Computed values

According to r²SCAN+D3(BJ), trigonal Zr2HfS2Se4 (space group P3m1, No. 156) ((0001)-plane biaxial strain: -1.5%) has an energy relative to the unstrained cell of 5.345 meV/atom and a mean in-plane stress, positive in tension of -2.396 GPa.
According to AM05, wurtzite BeS (space group P63mc) (+1% biaxial strain in the (0001) plane) has an energy relative to the unstrained cell of 1.944 meV/atom and a mean in-plane stress, positive in tension of 2.194 GPa.
According to EAM (force field), tetragonal AlNi6Zr (space group P4/mmm, No. 123) (+3% (110) biaxial strain, out-of-plane dimension fixed) has an energy relative to the unstrained cell of 17.64 meV/atom and a mean in-plane stress, positive in tension of 6.864 GPa.
According to PBEsol, orthorhombic Sb2O5 (space group Fdd2, No. 43) (+2% (001) biaxial strain, out-of-plane dimension fixed) has an energy relative to the unstrained cell of 5.861 meV/atom and a mean in-plane stress, positive in tension of 3.225 GPa.